{"compound": "hexagonal Tm3CuGeS7", "space_group": "P6_3", "system": "(10-11)-oriented surface", "method": "r2SCAN", "remark": "may be polar", "surface energy σ [J m⁻²]": 0.71}
{"compound": "monoclinic Ga11AlO18", "space_group": "Cm", "system": "(010)-oriented surface", "method": "r2SCAN+rVV10", "surface energy σ [J m⁻²]": 2.01}
{"compound": "monoclinic (CO2)2(SO3)", "space_group": "P2_1", "system": "(012)-oriented surface", "method": "r2SCAN+rVV10", "surface energy σ [J m⁻²]": 0.13}
{"compound": "monoclinic Ta35WN18", "space_group": "Cm", "system": "(10-1)-oriented surface", "method": "PBEsol", "surface energy σ [J m⁻²]": 3.26}
{"compound": "triclinic Sr2La2Mg2TaSbO12", "space_group": "P1", "system": "(-111)-oriented surface", "method": "r2SCAN", "surface energy σ [J m⁻²]": 1.47}
{"compound": "tetragonal Lu2Zn4HfO4S5", "space_group": "I-4m2", "system": "(103)-oriented surface", "method": "r2SCAN", "surface energy σ [J m⁻²]": 0.84}
{"compound": "cubic Fe3Co4Al", "space_group": "Im-3m", "system": "(321)-oriented surface", "method": "r2SCAN", "surface energy σ [J m⁻²]": 2.89}
{"compound": "In2SiF6", "space_group": "Fm-3m", "system": "(111) surface", "method": "r2SCAN+rVV10", "surface energy σ [J m⁻²]": 0.16}
{"compound": "NbMnCo", "space_group": "Imma", "system": "(001) surface", "method": "r2SCAN", "surface energy σ [J m⁻²]": 2.66}
{"compound": "Rb2Cd2BrCl5", "space_group": "Pmc21", "system": "(010) surface", "method": "r2SCAN+rVV10", "remark": "perhaps lowered by a distortion", "surface energy σ [J m⁻²]": 0.31}
{"compound": "trigonal Li3Pd4Sc3Te14", "space_group": "P3m1", "system": "(0001)-oriented surface", "method": "r2SCAN+rVV10", "surface energy σ [J m⁻²]": 0.18}
{"compound": "cubic Ag4(SO4)Te", "space_group": "P2_13", "system": "(100)-oriented surface, another cut", "method": "r2SCAN", "surface energy σ [J m⁻²]": 0.46}